formula	case	method	remark	result
O vacancy with added H and F near the interface of orthorhombic Hf0.5Zr0.5O2(100) on amorphous SiO2	d = 0.3 Å from interface 1, in the o-Hf0.5Zr0.5O2 region	HISS	one site in one model; not checked against measurements	passivation reaction energy (negative if exothermic) exchanging atoms with H2 molecules and F2 molecules (Fermi level at mid-gap of orthorhombic Hf0.5Zr0.5O2) -4.37 eV; passivation reaction energy (negative if exothermic) from HF (Fermi level at mid-gap of orthorhombic Hf0.5Zr0.5O2) -1.33 eV
O vacancy with added H and F near the interface of amorphous HfO2 on amorphous InGaZnO4	5.7 Å deep in a-HfO2, measured from interface 1	r²SCAN	one site in one model; a lower structure may be missing; not checked against measurements	passivation reaction energy (negative if exothermic) exchanging atoms with H2 molecules and F2 molecules (Fermi level at mid-gap of amorphous InGaZnO4) -4.79 eV; passivation reaction energy (negative if exothermic) from HF (Fermi level at mid-gap of amorphous InGaZnO4) -1.97 eV